DFT results

At the r²SCAN+rVV10 with HSE06 band edges level, tetragonal CuInSe$_2$ (110) with a fluorite ThO$_2$ (110) overlayer shows a valence-band offset (ThO$_2$ minus CuInSe$_2$) of -2.92 eV and a conduction-band offset (ThO$_2$ minus CuInSe$_2$) of 2.37 eV.